Calculated properties

[DFT (PBEsol)] Ba2TiSnS6 (space group P4mm), -2.4% biaxial strain in the (001) plane: volume = 24.7 Å³ per atom
[HSE06 hybrid DFT] Cs4RbKAs2 (space group P-6m2), on the lattice of Cs4RbKSb2: calculated min. direct gap = 0.423 eV
[DFT (PBEsol)] RhPd8 (space group I4/mmm), +1.5% biaxial strain in the (001) plane: DOS within ~0.2 eV of E_F = 2.161 states/eV per atom, E_strain = 3.208 meV/atom, direction-averaged in-plane stress σ_ip (positive for tension) = 2.406 GPa
[MACE-MPA-0 (machine-learned potential)] FePtPdCu (space group F-43m) (remark: without LO-TO splitting): ω_max(Γ) = 196 1/cm